{"compound": "cubic NbC", "space_group": "#225", "system": "bismuth diffusion via vacancies, on C's site, paired with a vacancy of C", "method": "DFT-r2SCAN", "Bader charge of Bi (in the lowest state) [e]": -0.55, "magnetic moment of Bi (in the lowest state) [μB]": 0, "relaxation volume (in the lowest state) [Å³]": 19.5, "shortest Bi-Nb distance (in the lowest state) [Å]": 2.57, "shortest Bi-C distance (in the lowest state) [Å]": 3.05}
{"compound": "excess Bi atom in non-crystalline Ru₅₀Ta₅₀", "system": "relaxed from the largest voids, mean over sites", "method": "DFT-r2SCAN", "remark": "a learned potential made the glass", "Bader charge of Bi (at rest) [e]": -0.26, "Bader volume of Bi (at rest) [Å³]": 21.0, "magnetic moment of Bi (at rest) [μB]": 0, "distance from Bi to its nearest atom (at rest) [Å]": 2.65}
{"compound": "excess Bi atom in non-crystalline Mo₂C", "system": "relaxed from the largest voids, mean over sites", "method": "DFT-r2SCAN", "remark": "a learned potential made the glass", "Bader charge of Bi (at the easiest hop's saddle) [e]": -0.21, "Bader volume of Bi (at the easiest hop's saddle) [Å³]": 21.3, "magnetic moment of Bi (at the easiest hop's saddle) [μB]": 0, "distance from Bi to its nearest atom (at the easiest hop's saddle) [Å]": 2.63}